First-principles data

When TmWN$_3$ (#15) is calculated with DFT-r2SCAN (remark: 4f moments left out), the magnetic moment per atom is 0.00 μB per atom.

We ran r²SCANh on PbLa7GaAl7O24 (R3) and found that its magnetic moment per atom is 0.00 μB per atom.

When Ta$_7$Ru$_{16}$Al$_9$ (#225) is calculated with DFT-r2SCAN, the magnetic moment per atom is 0.00 μB per atom.

We ran DFT-r2SCAN on LuCo$_4$B$_4$ (#86) (remark: the magnetic order is undecided) and found that its magnetic moment per atom is 0.00 μB per atom.

We ran r²SCAN+D4 on HfSiTe (P4/nmm) and found that its magnetic moment per atom is 0.00 μB per atom.

We ran r²SCAN+rVV10 on Rb$_4$CaY$_2$HfO$_8$ (#64) and found that its magnetic moment per atom is 0.00 μB per atom.

We ran DFT-r2SCAN on HgMo$_7$Si$_{14}$N$_{28}$ (#187) and found that its magnetic moment per atom is 0.00 μB per atom.

When Ba$_2$MgO$_3$ (#71) is calculated with r²SCAN+rVV10, the magnetic moment per atom is 0.00 μB per atom.

We ran DFT-r2SCAN on BaHf12Se8 (P4/mmm) and found that its magnetic moment per atom is 0.00 μB per atom.

When half-Heusler NbIrGe (F-43m) is calculated with DFT-r2SCAN, the magnetic moment per atom is 0.00 μB per atom.

When YFeNiSi2 (I-4m2) is calculated with DFT-r2SCAN, the magnetic moment per atom is 0.00 μB per atom.

When Zn$_2$BeS$_3$ (#36) is calculated with DFT-r2SCAN, the magnetic moment per atom is 0.00 μB per atom.